compound & case & functional & remark & isotropic ¹¹⁵In hyperfine coupling a [MHz] & axial ¹¹⁵In hyperfine coupling b (A∥ = a + 2b) [MHz] \\
\hline
bixbyite indium sesquioxide & gold dopant on an indium site (Au_In), charge +1, spin 1/2, on the In site with 6 O at a mean 2.18 Å, about Ci symmetry, nucleus: In with 6 O at 2.13 to 2.23 Å, 3.87 Å from the atom with the most spin, mean of 2 alike & PBEsol on HSE06 geometries & this charge is never the stable one; rough, as it's sensitive to the k-mesh; the isotropic part lacks core polarization & -0.08 & 3.12 \\